Al(CH3CH(CH2)CH3)(iPr-amd) adsorbed on Al/Co-terminated CoAl(110), iPr-amd: N,N'-diisopropylacetamidinate by rev-vdW-DF2 → minimum adsorbate–surface Al–Co distance 2.35 Å, minimum Al-Al bond length between adsorbate and surface 2.90 Å, minimum adsorbate–surface N–Al distance 2.20 Å, max. Al-C bond length (adsorbate) 2.46 Å, d_max(C-C) within the adsorbate 1.53 Å, d(C–H) in the adsorbate 1.15 Å
AlCl3 adsorbed on bare Co(0001), coverage 1.19 per nm², intact by vdW-DF2 (remark: at best metastable, as a reacted form is lower in r2SCAN+rVV10) → shortest Al-Co bond length between adsorbate and surface 2.40 Å